Computed values

amorphous SiO2 with 4.1 OH per nm², reaction O-H* + WF6 → O-WF5* + HF at a full inhibitor layer of (dimethylamino)trimethylsilane (bound by SiMe3(NMe2) + H* → SiC3H9* + C2H7N; 2.8 per nm²), less one molecule per cell,, 1.45 nm² cell, gas at 10 Pa
functional: transition-state theory on r2SCAN+rVV10
remark: not checked against measurements; one patch of a glass that a learned potential made; the slab has a lower form; with estimated vibrations
Arrhenius activation energy of the surface reaction starting from the adsorbed state at 400 °C: 0.87 eV
log10 of the prefactor of the reaction from the adsorbed state in s⁻¹ at 400 °C: 11.5
base-10 logarithm of the unimolecular rate constant from the adsorbed state in s⁻¹ at 400 °C: 5.0
base-10 logarithm of the reverse rate coefficient in s⁻¹ at 400 °C: 9.1
log10 of the fraction of impinging molecules that react at 400 °C: -8.5

bare W(110) surface, reaction ZrCp(NMe2)3 → C11H22N3Zr* + H* (by C-H scission; ZrCp(NMe2)3 = (cyclopentadienyl)tris(dimethylamido)zirconium), supercell area 1.13 nm², p_gas = 10 Pa
functional: transition-state theory on rev-vdW-DF2//r2SCAN+rVV10
remark: this method missed its lab check on sticking probabilities; crowded by its periodic images; the adsorbed molecule has a nearly broken bond
Arrhenius activation energy of the surface reaction starting from the adsorbed state at 250 °C: 0.70 eV
base-10 logarithm of the unimolecular rate constant from the adsorbed state in s⁻¹ at 250 °C: 4.1

bare Cu(111), reaction Hf(OiPr)4 → Hf(OiPr)3* + OiPr* (Hf(OiPr)4 = tetraisopropoxohafnium) at a full inhibitor layer of acetylacetone (enol) (bound by Hacac → C5H7O2* + ½ H2; 2.7 per nm²), less one molecule per cell,, 1.48 nm² cell, gas at 10 Pa
functional: transition-state theory on optB88-vdW//r2SCAN+rVV10
remark: not checked against measurements; from a constrained structure, not a true saddle; the inhibitors move aside, over an unknown barrier; with estimated vibrations
Arrhenius activation energy of the surface reaction starting from the adsorbed state at 250 °C: 0.89 eV
base-10 logarithm of the unimolecular rate constant from the adsorbed state in s⁻¹ at 250 °C: 4.5
log10 of the gross forward rate per site in s⁻¹ at 250 °C, not corrected for the reverse reaction: -0.9

OH-terminated amorphous HfO2 (6.7 OH nm⁻²), reaction O-H* + MoO2Cl2 → O-MoO2Cl* + HCl at a full inhibitor layer of acetylacetone (enol) (bound by Hacac + OH* → C5H7O2* + H2O; 3.3 per nm²), supercell area 1.19 nm², p_gas = 10 Pa
functional: transition-state theory on HSE06-D3(BJ)//r2SCAN+rVV10
remark: not checked against measurements; from a constrained structure, not a true saddle; one patch of a glass that a learned potential made; with estimated vibrations
Arrhenius activation energy of the surface reaction starting from the adsorbed state at 400 °C: 0.86 eV
base-10 logarithm of the unimolecular rate constant from the adsorbed state in s⁻¹ at 400 °C: 5.3
base-10 logarithm of the reverse rate coefficient in s⁻¹ at 400 °C: 9.8
log10 of the fraction of impinging molecules that react at 400 °C: -6.3

OH-terminated amorphous Al2O3 (7.2 OH nm⁻²), reaction O-H* + SiHCl3 → O-SiHCl2* + HCl, supercell area 1.11 nm², p_gas = 10 Pa
functional: transition-state theory on HSE06-D3(BJ)//r2SCAN+rVV10
remark: r2SCAN+rVV10 missed its lab check on sticking probabilities; includes a surface proton's move; one patch of a glass that a learned potential made; other bonds change too; the slab has a lower form
Arrhenius activation energy of the surface reaction starting from the adsorbed state at 250 °C: 0.14 eV
base-10 logarithm of the unimolecular rate constant from the adsorbed state in s⁻¹ at 250 °C: 11.5

bare Ru(0001) surface, reaction MoO2Cl2 → MoOCl2* + O* at a full inhibitor layer of 3-hexyne (bound by hexyne → C6H9* + ½ H2; 3.2 per nm²), supercell area 1.57 nm², p_gas = 10 Pa
functional: transition-state theory on r2SCAN+rVV10
remark: not checked against measurements; from a constrained structure, not a true saddle; the inhibitors move aside, over an unknown barrier; the top may be a constrained point on the way into the layer; with estimated vibrations
Arrhenius activation energy of the surface reaction starting from the adsorbed state at 400 °C: 0.85 eV
log10 of the prefactor of the reaction from the adsorbed state in s⁻¹ at 400 °C: 12.6
base-10 logarithm of the unimolecular rate constant from the adsorbed state in s⁻¹ at 400 °C: 6.3
base-10 logarithm of the reverse rate coefficient in s⁻¹ at 400 °C: 5.3
log10 of the gross forward rate per site in s⁻¹ at 400 °C, not corrected for the reverse reaction: -2.0

amorphous Si3N4 surface with 4.3 NH2 nm⁻² and 4.3 NH nm⁻², reaction [C5HF6O2]* + Mo(CO)6 → [C5HF6O2]Mo(CO)5* + CO at a full inhibitor layer of hexafluoroacetylacetone (enol) (bound by Hhfac + NH2* → C5HO2F6* + NH3; 1.7 per nm²), supercell area 1.16 nm², p_gas = 10 Pa
functional: transition-state theory on optB88-vdW//r2SCAN+rVV10
remark: not checked against measurements; its edge-sharing tetrahedra may be unusually reactive; one patch of a glass that a learned potential made; the slab has a lower form; with estimated vibrations
Arrhenius activation energy of the surface reaction starting from the adsorbed state at 250 °C: 1.67 eV
base-10 logarithm of the unimolecular rate constant from the adsorbed state in s⁻¹ at 250 °C: -3.8
base-10 logarithm of the reverse rate coefficient in s⁻¹ at 250 °C: 7.1
log10 of the fraction of impinging molecules that react at 250 °C: -15.1

Si(100)-(2×1) with H-Si-Si-H surface dimers (one H per dimer atom), reaction Ge2H6 → GeH2(GeH3)* + H* (opening one of the surface's Si-Si bonds), supercell area 1.18 nm², p_gas = 10 Pa
functional: transition-state theory on ωB97M-V//r2SCAN+rVV10
remark: r2SCAN+rVV10 missed its lab check on sticking probabilities
Arrhenius activation energy of the surface reaction starting from the adsorbed state at 250 °C: 2.58 eV
base-10 logarithm of the unimolecular rate constant from the adsorbed state in s⁻¹ at 250 °C: -12.1
base-10 logarithm of the reverse rate coefficient in s⁻¹ at 250 °C: -13.1
log10 of the fraction of impinging molecules that react at 250 °C: -24.2